Task: estimate the AM05 result for CoAgBi6 (R-3).
Answer: V/N 26.8 Å^3/atom

Q: What does GGA-PBEsol give for In3P2As (Immm)?
A: The V/N is 21.1 Å^3/atom.

Q: What does GGA-PBEsol give for Ru4CoIr7 (C2) (-2.4% uniaxial strain along [010])?
A: The V/N is 13.3 Å^3/atom.

Q: What does r²SCAN give for Sr6CTeCl6 (P4/mmm)?
A: The V/N is 31.6 Å^3/atom.